First-principles data

We ran DFT (PBEsol) on the (010) surface of CoNiSi2 (Pmn21) (5.1 Å film) and found that its work function is 4.98 eV.